{"formula": "Na2YBiTe4", "sg": "P2/m, no. 10", "xc": "AM05", "heat of formation [eV/atom]": -0.9}